Calculated properties

WC run on H1 Li1 in No. 225, (110)-oriented surface, 8.5 Å thick (remark: doubtful: it includes the strain energy of another functional's geometry) finished: E_surf = 0.79 J m⁻²
DFT (PBE) run on Mo1 P4 in No. 15, (001)-oriented surface, 5.4 Å thick finished: work function Φ = 5.00 eV
DFT (PBE) run on cubic ScN, (110)-oriented surface, 9.6 Å thick finished: valence band maximum below the vacuum level = 3.41 eV
DFT (PBE) run on B6 Sr1 in No. 221, (110)-oriented surface, 5.9 Å thick finished: E_surf = 2.77 J m⁻²
PET-OMat-S (machine-learned potential) run on Co2Ni3Cu2 in R3m finished: E_form = 0.03 eV per atom
DFT (PBEsol) run on Ge1 Mo1 Si5 W2 in No. 8, (010)-oriented surface, 9.1 Å thick finished: work function Φ = 4.43 eV
PBE+D3(BJ) run on RuOCl2 in Immm, sheet, 3 layers finished: mean distance to the closest neighbouring atom = 2.113 Å, vertical distance between the top and bottom atoms = 14.59 Å, mean interlayer spacing ⟨d⟩ = 5.682 Å
DFT-LDA run on FePd in R-3m, (11-20) surface, 8.0 Å film finished: total magnetic moment per atom = 1.62 μB per atom
TPSS run on MnSe in R-3m, neutral Se vacancy, 28-atom cell finished: total magnetic moment per cell = 0.000 Bohr magnetons, largest local magnetic moment (spin contribution) = 4.234 Bohr magnetons
GFN1-xTB (tight binding) run on Pt3 S4 Se2, sheet finished: calculated band-gap energy = 1.35 eV
r2SCAN+D3(BJ) run on PbO in Pmn21 finished: hole conductivity effective mass (directional harmonic mean) = 3.003 m_e
AM05 run on Ti3Cr2MoN6 in P-6 (remark: doubtful: it includes the strain energy of another functional's geometry) finished: mixing energy relative to TiMoN2 and TiCrN2 in the P-6 structure = 5.272 meV atom⁻¹
HSE06@PBE run on Al1 As3 Ga1 In1 in No. 156, (11-20)-oriented surface, 8.1 Å thick finished: E_vac − E_CBM = 3.77 eV
DFT (PBE) run on F3 H1 Hf2 Te2 in No. 69 finished: mixing energy relative to HfTeF2 and HfTeH2 in the P4/mmm structure = 6.078 meV atom⁻¹
DFT (PBE) run on fluorite-type CoSi2 in Fm-3m, (110) surface, 7.5 Å film (remark: doubtful: it includes the strain energy of another functional's geometry) finished: E_surf = 1.73 J m⁻²
DFT (PBE) run on Ag1 Al1 Li2 in No. 216, V_Li^0 defect (next to 4 Ag and 4 Li), supercell of 32 atoms finished: DOS within ~0.4 eV of E_F = 0.333 states/eV per atom
LAK run on O3 Pb4 S1, sheet finished: E_vac − E_CBM = 2.49 eV
DFT (PBEsol) run on Ba1 Cu1 O2 in No. 63, (001)-oriented surface, 8.0 Å thick finished: E_vac − E_CBM = 3.08 eV
DFT (PBE) run on Co1 Fe2 Ni2 in No. 44 finished: average distance between Co and its 12 nearest neighbours = 2.508 Å
DFT (PBEsol) run on Nb5 Sn6 V1 Y1 in No. 35 (remark: doubtful: it includes the strain energy of another functional's geometry) finished: E_form = -0.36 eV per atom
HSE06@PBE run on ordered In0.4Ga0.2Al0.4P in No. 8, (010)-oriented surface, 4.0 Å thick finished: calculated smallest direct gap = 2.839 eV
DFT-LDA run on Au1 Ga1 Te2 in No. 156, Ga_i^0 defect, 36-atom simulation cell, with respect to the elemental phases finished: E_form = 0.19 eV
DFT (PBE) run on Hg2 Te3 Zn1 in No. 44 finished: volume = 34.3 Å³/atom
DFT (PBEsol) run on ordered CdS0.25Se0.25Te0.5 in No. 8, (010)-oriented surface, 11.0 Å thick finished: E_surf = 0.26 J m⁻²
DFT (PBE) run on Cd4 La1 Na1 P4 in No. 10, (100)-oriented surface, 7.0 Å thick finished: E_vac − E_CBM = 3.20 eV
optB86b-vdW run on ordered CuS0.5Te0.5 in No. 99, sheet, 4 layers thick finished: DOS within ~0.2 eV of E_F = 0.614 states/eV per atom
DFT (PBE) run on Co2 Fe5 Pd3 in No. 123 finished: unit-cell edge length a = 2.738 Å, c lattice constant = 17.27 Å, theoretical density = 9.189 g/cm3, mean distance to the closest neighbouring atom = 2.550 Å, average distance between Co and its 12 nearest neighbours = 2.552 Å
r2SCAN meta-GGA run on ordered ZrSTe0.25Se0.75, sheet finished: valence band maximum below the vacuum level = 5.86 eV
DFT (PBEsol) run on Ta, (001) film, ~10 Å thick, outermost Ta replaced by Fe finished: DOS within ~0.2 eV of E_F = 1.598 states/eV per atom, spin polarization around the Fermi energy = -20.21 %, largest local magnetic moment (spin contribution) = 1.940 Bohr magnetons
PBE0@PBE run on CdI2-type HfSe2, sheet, 2 layers thick finished: valence band maximum below the vacuum level = 6.24 eV
DFT-LDA run on Li2 Sc1 Ta1 in No. 25 finished: E_form = 0.36 eV per atom
DFT (PBEsol) run on ordered Sn0.25Ge0.75 in No. 12, (001)-oriented surface, hydrogen-terminated film, 21.5 Å thick finished: work function Φ = 4.10 eV